First-principles data

## TiInN2 (P4/mmm)
r2SCAN meta-GGA results
volume: 11.2 Å^3/atom

## NbTaSi2 (P4/mmm), keeping the HfTaSi2 lattice
PET-OMat-S (machine-learned potential) results
G_VRH: 43.09 GPa
Young's modulus (Voigt–Reuss–Hill average): 116.6 GPa
elastic constant C11: 182.7 GPa
elastic constant C12: 149.1 GPa
elastic constant C13: 59.19 GPa
elastic constant C33: 283.9 GPa